DFT results

At the r2SCAN level, SrFeAgP in P4/nmm shows a fractional change in magnetic moment per fractional change in volume of 0.81 and a modulus of hydrostatic compression of 56.3 GPa. According to r2SCAN, MoNi<sub>7</sub> in P-6m2, #187 has a fractional change in magnetic moment per fractional change in volume of 6.33 and a modulus of hydrostatic compression of 234 GPa.